DFT results

| crystal | case | method | remark | result |
|---|---|---|---|---|
| amorphous In-Ga-O with In:Ga = 1:1 | In atom (bonded to 5 O; 2.80 Å from the defect) at interstitial H (charge +1; as a hydroxyl; nearest metals In at 2.7 Å, In at 2.7 Å, In at 2.8 Å, Ga at 3.0 Å and Ga at 3.4 Å) | HSE06 on r²SCAN geometries | such values missed their lab check, which had only other elements; a learned potential made the glass | QCC C_Q for In-115 311 MHz |
| amorphous In-Zn-O with In:Zn = 2:1 | In atom (neighbours O at 2.05, 2.09, 2.10, 2.14 and 2.40 Å; nearest metal Zn at 2.95 Å; 3.5 Å from the defect) at interstitial H (charge +1; as a hydroxyl; nearest metals Zn at 2.4 Å, In at 2.6 Å, In at 2.8 Å, In at 2.8 Å and In at 3.4 Å) | HSE06 on r²SCAN geometries | such values missed their lab check, which had only other elements; a learned potential made the glass; includes a lasting rearrangement of the glass | QCC C_Q for In-115 -265 MHz; η (EFG) 0.63 |
| amorphous In-Ga-Zn oxide (In:Ga:Zn = 1:2:1) | In atom (bonded to 6 O; 2.94 Å from the defect) at interstitial H (charge -1; as a hydroxyl; nearest metals In at 2.7 Å, In at 2.9 Å, Ga at 3.1 Å, Ga at 3.2 Å and In at 3.2 Å) | HSE06 on r²SCAN geometries | such values missed their lab check, which had only other elements; a learned potential made the glass; metals trap two of the electrons, and in HSE06 such forms are almost never as stable as charge +1; includes a lasting rearrangement of the glass | QCC C_Q for In-115 -172 MHz |
| amorphous In-Zn-O with In:Zn = 5:1 | In atom (bonded to 5 O; to 6 O without the defect; 2.32 Å from the defect) at an O vacancy (charge 0; the missing O was bonded to 4 In; nearest metals In at 1.9 Å, In at 2.3 Å, In at 2.5 Å, In at 2.7 Å and Zn at 3.1 Å) | r²SCAN | such values missed their lab check, which had only other elements; a learned potential made the glass; it may ionize in a larger cell | QCC C_Q for In-115 216 MHz; η (EFG) 0.57 |
| a-In–Ga–Zn–O with cation ratio In:Ga:Zn = 2:3:1 | In atom (bonded to 5 O; 3.28 Å from the defect) at an O vacancy (charge 0; the missing O was bonded to 1 In, 1 Ga and 1 Zn; nearest metals In at 1.8 Å, Ga at 2.0 Å, Zn at 2.2 Å, In at 3.3 Å and In at 3.5 Å) | LAK on r²SCAN geometries | such values missed their lab check, which had only other elements; a learned potential made the glass; includes a lasting rearrangement of the glass; the sign means little, as η is near 1 | QCC C_Q for In-115 -129 MHz |
| a-In–Ga–Zn–O with cation ratio In:Ga:Zn = 3:2:1 | In atom (bonded to 6 O; 3.26 Å from the defect) at an O vacancy with two H 2.1 and 4.1 Å away (charge +2; as one H on metal and a hydroxyl; the missing O was bonded to 1 In and 2 Ga; the metals nearest to the vacant site are Ga at 2.4 Å, In at 2.5 Å, Ga at 2.6 Å, In at 3.2 Å and In at 3.3 Å) | r²SCAN | such values missed their lab check, which had only other elements; a learned potential made the glass | QCC C_Q for In-115 152 MHz; η (EFG) 0.88 |
| amorphous In-Ga-O with In:Ga = 1:2 | In atom (bonded to 6 O at 2.05 to 2.40 Å), no defects, quench #8 | r²SCAN | such values missed their lab check, which had only other elements; a learned potential made the glass | QCC C_Q for In-115 -295 MHz; η (EFG) 0.73 |
| a-In–Ga–Zn–O with cation ratio In:Ga:Zn = 10:1:1 | In atom (bonded to 6 O at 2.09 to 2.56 Å), no defects, quench #7 | HSE06 on r²SCAN geometries | such values missed their lab check, which had only other elements; a learned potential made the glass | QCC C_Q for In-115 189 MHz |
| amorphous In-Ga-O with In:Ga = 3:1 | In atom (bonded to 6 O; 2.93 Å from the defect) at interstitial H (charge +1; as a hydroxyl; nearest metals In at 2.4 Å, In at 2.6 Å, In at 2.6 Å, In at 2.8 Å and In at 2.9 Å) | LAK on r²SCAN geometries | such values missed their lab check, which had only other elements; a learned potential made the glass | QCC C_Q for In-115 -129 MHz |
| a-In–Ga–Zn–O with cation ratio In:Ga:Zn = 3:1:1 | In atom (bonded to 5 O; 3.74 Å from the defect) at interstitial H (charge +1; as a hydroxyl; nearest metals In at 2.5 Å, Ga at 2.6 Å, Zn at 2.6 Å, In at 2.6 Å and In at 2.7 Å) | LAK on r²SCAN geometries | such values missed their lab check, which had only other elements; a learned potential made the glass | QCC C_Q for In-115 328 MHz |
| a-In–Ga–Zn–O with cation ratio In:Ga:Zn = 4:1:1 | In atom (bonded to 5 O; to 6 O without the defect; 2.67 Å from the defect) at an O vacancy with one H 3.6 Å away (charge -1; as H on metal; the missing O was bonded to 2 In, 1 Ga and 1 Zn; the metals nearest to the vacant site are Zn at 1.8 Å, In at 1.8 Å, Zn at 2.5 Å, In at 2.7 Å and In at 3.5 Å) | LAK on r²SCAN geometries | such values missed their lab check, which had only other elements; a learned potential made the glass; it may ionize in a larger cell; metals trap two of the electrons, and in HSE06 such forms are almost never as stable as charge +1 | QCC C_Q for In-115 203 MHz |
| a-In–Ga–Zn–O with cation ratio In:Ga:Zn = 1:1:2 | In atom (bonded to 5 O; 3.91 Å from the defect) at interstitial H (charge -1; as H on metal; nearest metals Zn at 1.8 Å, Zn at 1.8 Å, Zn at 2.5 Å, Zn at 2.7 Å and In at 3.0 Å) | r²SCAN | such values missed their lab check, which had only other elements; a learned potential made the glass; usually not the lowest form at this charge | QCC C_Q for In-115 254 MHz; η (EFG) 0.66 |